Computed values

crystal & system & theory & wire-grid polarizer extinction ratio at 246 nm [dB] & wire-grid transmission for the passed polarisation at 246 nm [%] \\
\hline
CuCoO2 delafossite & gap: HSE06, wavelength: 246, period: 100, width: 30, height: 150 & Meep, on r2SCAN+U with the gap of HSE06 & 48.0 & 39 \\